First-principles data

Ta2CuBe3 in R-3m by DFT-r2SCAN -> shear modulus 101 GPa, Young's modulus (Y) 256 GPa
AuOCl (gold oxychloride) in R-3 by DFT-HSE06 -> calculated band-gap energy 2.43 eV
MnPtO2 in C2/m by DFT-r2SCAN -> volume per atom 11.5 Å3/atom
IrTe2Br in Pmma by DFT-HSE06 -> calculated minimum direct band gap 1.29 eV